Simulation summary

Within r²SCAN, the silicon-silicon pair (Si_Hf–Si_Hf) in baddeleyite-type HfO2 (ground-state structure at each charge state q) (remark: not checked against measurements) is found to have a (0/−2) transition level above the valence band of 4.09 eV, a pressure derivative of the (0/-2) level position above the valence-band maximum of 28 meV/GPa and a pressure coefficient of the (0/-2) transition level relative to the conduction band, as depth below the CBM of -23 meV/GPa.
O on N's site next to a vacancy of N in wurtzite GaN [P63mc] (charge +1, spin 1/2, about Cs symmetry) was studied in DD-PBE0 on HSE06 geometries, where its net spin magnetization summed over all Ga sites equals 0.64 electrons, its net spin magnetization summed over all N sites equals 0.29 electrons and its net spin magnetization summed over all O sites equals 0.07 electrons.
Within rev-vdW-DF2, the band of the O-H stretch of weakly hydrogen-bonded OH bonded to Si (the lower in wavenumber of 2 such; one mode per cell) at the reacting site before the step O-H* + InMe3 → O-InMe2* + CH4 on alpha-cristobalite SiO2 (101) surface carrying 4.9 × 10¹⁴ single silanols/cm² (cell covering 1.6 square nanometres) (remark: such values missed their lab check in r2SCAN+rVV10) is found to have a harm. freq. of 3540 cm^-1.
Within harmonic transition-state theory on RPBE//rev-vdW-DF2, the reaction Ir(C2H4)2(Cp)* → Ir(C2H4)2* + (Cp)* on Ir(111) precovered with 5.0 O per nm² (1.61 nm² of surface per periodic cell) (remark: the saddle is mainly another motion than the bond's breaking; may be too fast, as any rise to the separated fragments isn't counted; the reactant is unbound in this method, so this means little) is found to have a log10 of the forward rate coefficient in s⁻¹ at 200 °C of -5.9, a log10 of the forward rate coefficient in s⁻¹ at 300 °C of -2.8 and a log10 of the forward rate coefficient in s⁻¹ at 400 °C of -0.7.